Calculated properties

- Si, doped with 10^19.3 cm⁻³ Ga, grown at 900 °C: HSE (25% exact exchange in Si, 33% in Ge) defect energies with mass action log₁₀(p/cm⁻³) 19.30, log₁₀ of the solute saturation concentration in cm⁻³ 19.50, supersaturation of the dopant -0.0892 eV
- ScOCl (R-3m): r2SCAN computed electronic band gap 4.01 eV